First-principles data

Rh8SnSb2 in Immm was studied in DFT-r2SCAN, where its calculated E_gap with SO coupling equals 0.00 eV.
Within DFT-r2SCAN, the 193Ir Mössbauer spectrum of VRuIrAl in F-43m, No. 216 is found to have an Ir isomer shift δ (vs. Ir metal) of 0.46 mm/s and a QS(Ir) of 0.00 mm/s.
Within DFT-r2SCAN, NiPd5Al2 in Pbam, No. 55 is found to have a volume per atom of 14.0 Å^3/atom.
Within DFT-r2SCAN, Ba2MgPt4Sb3 in P-4m2 is found to have a bare conduction-electron plasma energy Ep of 4.03 eV, a minimum principal-axis bare plasma energy ħω_p,min of 3.47 eV, a lowest plasmon energy ħω_pl of 12.14 eV, an absorptance averaged over the solar spectrum in the opaque limit of 48 %, a visible light transmittance of a 10 nm film of 34 % and a spectral extent of optical hyperbolicity of 0.00 eV.
Ta2WTe4Se2 in P3m1 was studied in r2SCAN+rVV10, where its average atomic basin volume of tantalum from Bader analysis equals 15.6 Å^3, its average atomic basin volume of tungsten from Bader analysis equals 15.8 Å^3, its average atomic basin volume of tellurium from Bader analysis equals 32.3 Å^3 and its average atomic basin volume of selenium from Bader analysis equals 28.1 Å^3.
Within r2SCAN+U, MnGeTeO6 in P312 is found to have an average atomic basin volume of manganese from Bader analysis of 10.5 Å^3, an average atomic basin volume of germanium from Bader analysis of 6.1 Å^3, an average atomic basin volume of tellurium from Bader analysis of 8.5 Å^3 and an average atomic basin volume of oxygen from Bader analysis of 12.9 Å^3.
Within DFT-r2SCAN, Fe3Rh4Cu in R-3m, No. 166 (remark: metallic, and in good metals electrons carry most of the heat) is found to have a bulk-to-shear modulus ratio of 2.35, a longitudinal elastic wave velocity (vl) of 5.80 km s⁻¹, a S-wave velocity VS of 3.02 km s⁻¹, a mean sound velocity vm of 3.38 km s⁻¹, a TD of 426 K and a minimum phonon thermal conductivity of 1.2 W m⁻¹ K⁻¹.
Within r2SCAN+rVV10, SrSn5Se6 in C2/m is found to have an electron effective mass mn* (density of states) of 0.15 m_e, an effective density of states at the conduction band edge at 300 K of 1.4e+18 cm^-3, an energy separation to the next conduction band of 0.61 eV, a hole effective mass of 0.14 m_e, a density of states effective mass of holes of 0.15 m_e and a valence-band effective DOS at 300 K of 1.5e+18 cm^-3.
Cu2NiSi in P4/mmm, No. 123 was studied in DFT-r2SCAN, where its color coordinate L* equals 78, its CIELAB red-green coordinate a* equals 3, its b* equals 3 and its chroma C* equals 4.
Within r2SCAN+rVV10, BaCu2Te2 in I4/mmm, No. 139 is found to have a me* in the ab plane of 0.20 m_e and a c-axis electron effective mass of 39 m_e.
C7H7CuNO6 in C2/c, No. 15 was studied in r2SCAN+rVV10, where its magnitude of the Cu quadrupole coupling constant equals 95.0 MHz and its maximum copper nuclear quadrupole resonance (NQR) frequency equals 52.0 MHz.
Sc4Rh2PdZn in R-3m, No. 166 was studied in DFT-r2SCAN, where its dip position in the reflection spectrum equals 470 nm and its reflectance at the dip minimum equals 29 %.
Within DFT-r2SCAN, YScRuO6 in P-31c, No. 163 is found to have a density of states at the Fermi level of 0.38 per eV per atom.
CaYGa4 in P6/mmm, No. 191 was studied in DFT-r2SCAN, where its formation enthalpy equals -0.68 eV per atom.
Sc5Ag4Si6 in Immm, No. 71 was studied in DFT-r2SCAN, where its net spin moment equals 0.01 μB/atom.
GdInTe2 in R-3m, No. 166 was studied in r2SCAN+rVV10 shifted to the HSE06 gap, where its calculated optical absorption onset relative to Eg equals 1.03 eV, its direct absorption edge (α = 10 μm⁻¹) equals 2.04 eV, its 589 nm absorption coefficient due to k-conserving transitions equals 10 per μm and its ideal PCE at 0.5 μm absorber thickness (direct transitions only) equals 0.9 %.
Within r2SCAN + spin-orbit coupling, Co2Rh in C2/m, No. 12 is found to have a magnetocrystalline anisotropy energy per unit volume of 0.41 MJ/m³, a magneto-crystalline anisotropy energy E_MCA of 0.046 meV per magnetic atom, an anisotropy field of 0.65 T, a magnetic hardness parameter √(K/(μ₀M_s²)) of 0.46, a theoretical limit of the magnetic energy product (BH)_max of 470 kJ/m³ and a total spin magnetisation (μ₀M_spin) of 1.56 T.
YPt2Al9 in I4_1/amd, No. 141 was studied in DFT-r2SCAN, where its ratio of absorption cross-section to particle volume for a small sphere suspended in water at wavelengths of 400 to 700 nm equals 11 μm²/μm³ and its ratio of absorption cross-section to particle volume for a small sphere suspended in water at wavelengths of 700 to 1350 nm equals 3.2 μm²/μm³.
Y2GeBr2 in R-3m, No. 166 was studied in DFT-HSE06, where its calculated smallest direct gap equals 1.03 eV and its calculated E_gap with SO coupling equals 0.50 eV.
Within DFT-r2SCAN, Ba2Nb2O7 in Cmc2_1, No. 36 is found to have a number of electrons in occupied 5p states per Ba atom of 5.9, a barium 5p band centre (filled states only, valence band top at zero) of -10.11 eV, a number of electrons in occupied 4d states per Nb atom of 2.6, a niobium 4d band centre (filled states only, valence band top at zero) of -3.33 eV, a number of electrons in occupied 2p states per O atom of 5.0 and an oxygen 2p band centre (filled states only, valence band top at zero) of -2.00 eV.
Within DFT-r2SCAN, Y6CoRh5 in Cmmm, No. 65 is found to have a net spin moment of 0.05 μB/atom.
Within DFT-r2SCAN, HfTaIr2 in P4/mmm, No. 123 is found to have an average atomic basin volume of hafnium from Bader analysis of 12.4 Å^3, an average atomic basin volume of tantalum from Bader analysis of 12.7 Å^3 and an average atomic basin volume of iridium from Bader analysis of 20.5 Å^3.
Within DFT-r2SCAN, Y5AgIn4 in P4/mmm is found to have a magnetization of 0.008 T and a spin polarisation at the Fermi level of 7 %.
Within DFT-r2SCAN, Rb3MoN3 in Cmcm, No. 63 is found to have an average net Bader charge per Rb atom of 0.78 e, an average net Bader charge per Mo atom of 2.11 e and an average net Bader charge per N atom of -1.49 e.